Computed values

the gas-phase dissociation ReO2(NH2) → ReO(NH2) + O by CCSD(T)//ωB97X-D3(BJ) (remark: not checked against measurements; some of this molecule's thresholds have a large triples correction) → bond dissociation energy at 0 K 7.29 eV
HfF₂(OH)(g) dissociating to HfF₂(g) and OH(g) by ωB97M-V//ωB97X-D3(BJ) (remark: not checked against measurements; the spin-orbit correction may lower a closed shell slightly too much) → bond dissociation energy at 0 K 5.43 eV
WF₄ + F channel of gas-phase WF₅ dissociation by r2SCAN-D4//ωB97X-D3(BJ) (remark: not checked against measurements) → bond dissociation energy at 0 K 4.88 eV
PdO + Br channel of gas-phase PdOBr dissociation by r2SCAN-D4//ωB97X-D3(BJ) (remark: not checked against measurements) → bond dissociation energy at 0 K 3.04 eV
SiH₂(NiPr₂) + H channel of gas-phase SiH₃(NiPr₂) dissociation by CCSD(T)//ωB97X-D3(BJ) (remark: not checked against measurements) → bond dissociation energy at 0 K 3.78 eV
Sb + F dissociation channel of the isolated SbF molecule by r2SCAN-D4//ωB97X-D3(BJ) (remark: not checked against measurements) → bond dissociation energy at 0 K 4.21 eV
BH₂(SiH₃)(g) dissociating to BH₂(g) and SiH₃(g) by ωB97M-V//ωB97X-D3(BJ) (remark: not checked against measurements) → bond dissociation energy at 0 K 3.72 eV
VF₄ + F channel of gas-phase VF₅ dissociation by ωB97M-V//ωB97X-D3(BJ) (remark: not checked against measurements; a structure keeps a stray imaginary mode) → bond dissociation energy at 0 K 2.39 eV
the gas-phase dissociation PI2 → PI + I by r2SCAN-D4//ωB97X-D3(BJ) (remark: not checked against measurements) → bond dissociation energy at 0 K 2.08 eV
the gas-phase dissociation InMe2(OPh) → InMe(OPh) + CH3 by r2SCAN-D4//ωB97X-D3(BJ) (remark: not checked against measurements) → bond dissociation energy at 0 K 2.38 eV
gas-phase dissociation SiH(vinyl) → SiH + C2H3 by PBE0-D3(BJ)//ωB97X-D3(BJ) (remark: not checked against measurements) → bond dissociation energy at 0 K 3.52 eV
InCl₃(AsH₃)(g) dissociating to InCl₃(g) and AsH₃(g) by PBE0-D3(BJ)//ωB97X-D3(BJ) (remark: not checked against measurements) → bond dissociation energy at 0 K 0.62 eV
gas-phase dissociation PhEt → C8H9 (SMILES C[CH]c1ccccc1) + H, parent molecule: ethylbenzene by ωB97M-V//ωB97X-D3(BJ) (remark: not checked against measurements) → bond dissociation energy at 0 K 3.70 eV
gas-phase dissociation SnMe3(Me-amd) → SnMe3 + Me-amd, Me-amd: N,N'-dimethylacetamidinato by r2SCAN-D4//ωB97X-D3(BJ) (remark: not checked against measurements) → bond dissociation energy at 0 K 2.87 eV
the gas-phase dissociation GaH2(OH) → GaH2 + OH by CCSD(T)//ωB97X-D3(BJ) (remark: not checked against measurements) → bond dissociation energy at 0 K 4.67 eV
CF₂ICFI + F channel of gas-phase CF₂ICF₂I dissociation, parent molecule: tetrafluoro-1,2-diiodoethane by B2GP-PLYP-D3(BJ)//ωB97X-D3(BJ) (remark: not checked against measurements) → bond dissociation energy at 0 K 4.69 eV
gas-phase dissociation Ti(OMe) → Ti + OCH3 by ωB97M-V//ωB97X-D3(BJ) (remark: not checked against measurements; a ground state's spin is unsure) → bond dissociation energy at 0 K 3.80 eV
gas-phase dissociation BH2(SMe) → BH(SMe) + H by CCSD(T)//ωB97X-D3(BJ) (remark: not checked against measurements) → bond dissociation energy at 0 K 4.39 eV
the gas-phase dissociation SnClBr2 → SnBr2 + Cl by B2GP-PLYP-D3(BJ)//ωB97X-D3(BJ) (remark: not checked against measurements) → bond dissociation energy at 0 K 1.84 eV
gas-phase dissociation MoCl2(PMe3) → MoCl(PMe3) + Cl by ωB97M-V//ωB97X-D3(BJ) (remark: not checked against measurements) → bond dissociation energy at 0 K 4.13 eV
Mo(PF₃)₂(g) dissociating to Mo(PF₃)(g) and PF₃(g) by ωB97M-V//ωB97X-D3(BJ) (remark: not checked against measurements; a ground state's spin is unsure) → bond dissociation energy at 0 K 1.48 eV
gas-phase dissociation TiCl(OMe)2 → Ti(OMe)2 + Cl by r2SCAN-D4//ωB97X-D3(BJ) (remark: not checked against measurements) → bond dissociation energy at 0 K 5.02 eV
gas-phase dissociation Si(OEt)2 → Si(OEt) + OEt by PBE0-D3(BJ)//ωB97X-D3(BJ) (remark: not checked against measurements; a structure keeps a stray imaginary mode) → bond dissociation energy at 0 K 4.50 eV
gas-phase dissociation Si(OH)(OEt)3 → Si(OEt)3 + OH by B2GP-PLYP-D3(BJ)//ωB97X-D3(BJ) (remark: not checked against measurements) → bond dissociation energy at 0 K 5.83 eV
the gas-phase dissociation SiH(OEt) → Si(OEt) + H by r2SCAN-D4//ωB97X-D3(BJ) (remark: not checked against measurements) → bond dissociation energy at 0 K 3.03 eV
the gas-phase dissociation SeBr(NH2) → SeBr + NH2 by r2SCAN-D4//ωB97X-D3(BJ) (remark: not checked against measurements) → bond dissociation energy at 0 K 2.42 eV
the gas-phase dissociation AlHMe2 → AlHMe + CH3 by PBE0-D3(BJ)//ωB97X-D3(BJ) (remark: not checked against measurements) → bond dissociation energy at 0 K 3.38 eV
gas-phase dissociation isoprene → CH2CHCCH2 + CH3, parent molecule: 2-methyl-1,3-butadiene by PBE0-D3(BJ)//ωB97X-D3(BJ) (remark: not checked against measurements) → bond dissociation energy at 0 K 3.70 eV
the gas-phase dissociation ZrCl2(NEtMe) → ZrCl(NEtMe) + Cl by r2SCAN-D4//ωB97X-D3(BJ) (remark: not checked against measurements; a ground state's spin is unsure) → bond dissociation energy at 0 K 5.38 eV
gas-phase dissociation EtOH → C2H5 + OH, parent molecule: ethanol by r2SCAN-D4//ωB97X-D3(BJ) (remark: not checked against measurements) → bond dissociation energy at 0 K 3.67 eV
the gas-phase dissociation ZnFBr → ZnF + Br by B2GP-PLYP-D3(BJ)//ωB97X-D3(BJ) (remark: not checked against measurements) → bond dissociation energy at 0 K 3.79 eV
the gas-phase dissociation IrCp(thf) → IrCp + THF, thf: tetrahydrofuran by PBE0-D3(BJ)//ωB97X-D3(BJ) (remark: not checked against measurements; a ground state's spin is unsure) → bond dissociation energy at 0 K 1.18 eV